Computed values

crystal & symmetry & case & functional & remark & energy difference ΔE with respect to the P4/mmm ordered configuration [meV atom⁻¹] \\
\hline
Re2MoO9 & I4/mmm & I4/mmm-type order, 67% pairs of dissimilar atoms & revPBE+U & doubtful: it includes the strain energy of another functional's geometry & -3.191 \\
Pb4SSe3 & Imma & - & SCAN & doubtful: it includes the strain energy of another functional's geometry & -0.923 \\